Computed values

β-MoB [Cmcm], r2SCAN structure, axes c < a < b / r²SCAN + Boltzmann transport with a constant mean free path (remark: this method missed its lab check) / ordinary weak-field Hall coefficient at 295 K (negative if electron-like) (field along a): -0.662 ×10⁻¹⁰ m³/C / ordinary weak-field Hall coefficient at 295 K (negative if electron-like) (field along b): -0.669 ×10⁻¹⁰ m³/C / ordinary weak-field Hall coefficient at 295 K (negative if electron-like) (field along c): -1.26 ×10⁻¹⁰ m³/C / ordinary weak-field Hall coefficient at 295 K (negative if electron-like) (averaged over directions): -0.865 ×10⁻¹⁰ m³/C
reaction IrF6(gas) + 3/2 CH3OH(gas) ⟶ Ir(solid) + 3/2 CO(gas) + 6 HF(gas) / RPBE//rev-vdW-DF2 (remark: this method missed its lab check, putting depositions too far uphill) / electronic reaction energy: -3.82 eV / reaction free energy with each gas at 1 bar (200 °C): -7.46 eV / reaction free energy with each gas at 1 bar (300 °C): -8.16 eV / reaction free energy with each gas at 1 bar (400 °C): -8.85 eV
Al [Fm-3m], H-S pair, with H interstitial and S substituting off-center for Al,, supercell, N_sites = 108 / DFT (r2SCAN) (remark: not checked against measurements; may include binding to the vacancy beside S; only an order of magnitude, with no vibrational entropy) / log10 of the equilibrium pairing constant (the pairs' concentration over the product of the lone atoms', all per host atom, in dilute solution at 100 °C): 5.3 / log10 of the equilibrium pairing constant (the pairs' concentration over the product of the lone atoms', all per host atom, in dilute solution at 400 °C): 2.8
rhombohedral GeTe, substitutional K on the Ge site / DD-RSH-CAM (remark: this method missed its lab check) / highest stable charge: 0.00 e / lowest stable charge: -1 e
AlH(EtCp) adsorbed on Al-terminated RuAl(100) / rev-vdW-DF2 / shortest bond from adsorbate Al to surface Ru: 2.43 Å / shortest bond from adsorbate Al to surface Al: 2.55 Å / shortest bond from adsorbate H to surface Al: 1.79 Å / longest C-C bond length within the adsorbate: 1.53 Å / longest Al-C bond length within the adsorbate: 2.18 Å / Al-H bond length within the adsorbate: 1.76 Å
dissociation of adsorbed CH3NCH2 into adsorbed CH3N and CH2 on the Si-terminated CoSi2(111) surface / rev-vdW-DF2 / C-N distance in the transition state (breaking bond): 2.10 Å / magnitude of the transition state's imaginary frequency (rigid slab): 270 cm-1 / net Bader charge on the adsorbate in the transition state: -1.56 e / zero-point correction to the forward barrier: -0.10 eV
amorphous As2Se3, reaction As-As + H2O → As-OH + H-As of one molecule with one As-As bond, at one 2.48 Å bond picked as typical, with the attacked As bonded to 2 Se and 1 As, and the leaving As to 2 Se and 1 As at angles of 87° and 88° to the bond, with the molecule beside it, before it reacts / r²SCAN+rVV10 (remark: a learned potential made the glass) / Bader charge of the attacked As: 0.36 e / Bader charge of the leaving As: 0.33 e / Bader charge of the molecule's O: -1.24 e / Bader charge of the transferred H: 0.60 e
missing oxygen atom in amorphous In-Zn oxide with an In-to-Zn atomic ratio of 1:3, 153-atom supercell, sample 1, E_F at the CBM, referenced to ½O2 / hybrid DFT (HSE06) (remark: a learned potential made the glass; not checked against measurements) / formation energy at the most stable site (charge +2): 2.05 eV / formation energy at the most stable site (charge 0): 2.47 eV
amorphous In2O3, In atom (bonded to 5 O at 2.07 to 2.34 Å), defect-free, quenched sample 1 / HSE06 on r²SCAN geometries (remark: such values missed their lab check, which had only other elements; a learned potential made the glass) / quadrupole coupling C_Q of ¹¹⁵In: -158 MHz
amorphous mixed oxide of indium, gallium and zinc in the atomic proportions 1:1:2, Zn atom (neighbours O at 1.84, 1.85 and 2.01 Å; nearest metal In at 2.95 Å; 2.48 Å from the defect) at an O vacancy (charge +1; the missing O was bonded to 1 In, 1 Ga and 2 Zn; nearest metals In at 1.6 Å, Zn at 2.3 Å, Zn at 2.5 Å, Ga at 2.7 Å and Zn at 3.5 Å) / DFT (r2SCAN) (remark: not checked against measurements; a learned potential made the glass; the isotropic part lacks core polarization; this form is never the stable one in HSE06) / isotropic ⁶⁷Zn hyperfine coupling: -22.7 MHz / principal ⁶⁷Zn hyperfine value (smallest in size): -15.3 MHz / principal ⁶⁷Zn hyperfine value (middle in size): -22.2 MHz / principal ⁶⁷Zn hyperfine value (largest in size): -30.6 MHz
HCHO adsorbed on bare NiAl(110), coverage 1.08 per nm², intact / r²SCAN+rVV10 / net Bader charge on the adsorbate: -1.16 e / work function change on adsorption: -0.26 eV
wurtzite-structure AlN with an overall cation-site Sc fraction of 50% and the dopants filling adjacent cation layers along c in turn, stress-free conditions, Al24Sc24N48 computational cell, concerted polarization reversal of the whole cell via the layered hexagonal geometry / r²SCAN+rVV10 (remark: this method missed its lab check; real films switch at far lower fields) / intrinsic coercive field from the path's steepest slope (forward): 10.2 MV/cm / intrinsic coercive field from the path's steepest slope (backward): 10.1 MV/cm
amorphous In-Ga-Zn oxide (In:Ga:Zn = 2:2:1), Ga atom (bonded to 5 O; 3.87 Å from the defect) at interstitial H (charge -1; as H on metal; nearest metals In at 2.0 Å, Ga at 2.1 Å, In at 2.2 Å, Ga at 2.6 Å and Ga at 3.0 Å) / HSE06 on r²SCAN geometries (remark: such values missed their lab check; a learned potential made the glass; usually not the lowest form at this charge) / quadrupole coupling C_Q of ⁷¹Ga: -20.3 MHz
the first transition state in the aqueous cleavage of the Si-N bond of Si(OSiH3)3-NHSiH3 (a cluster model of silicon oxynitride) by HF with H3O⁺, 3 further explicit waters, etchant at 1 mol/L, its parts already together, associative path; at this point: Si-F forms and 2 H transfers / B3LYP-D4/C-PCM / Si-N distance (bond to the leaving group): 1.852 Å / magnitude of the imaginary frequency: 209 cm-1 / Si-F distance (forming bond): 2.339 Å / angle between the forming bond and the bond to the leaving group: 179 degrees
missing oxygen atom in a low-density amorphous InGaZnO4 network of 5.24 g/cm³, simulation cell of 168 atoms, sample ID 6 / HSE06 (relaxed in HSE06) + transition-state theory with r²SCAN prefactors (remark: a learned potential made the glass; not checked against measurements; corrected for the glass's own relaxation) / log10 of the defect's diffusivity in cm²/s (charge +2, at 100 °C): -24.6 / log10 of the defect's diffusivity in cm²/s (charge +2, at 200 °C): -19.4 / log10 of the defect's diffusivity in cm²/s (charge +2, at 300 °C): -16.1 / log10 of the defect's diffusivity in cm²/s (charge +2, at 400 °C): -13.8
PFO* → PF* + O* on Rh(111) / r²SCAN+rVV10//rev-vdW-DF2 (remark: the same calculation in rev-vdW-DF2 missed its lab check; the slab's lower magnetic state isn't used) / activation barrier from the adsorbed reactant: 1.40 eV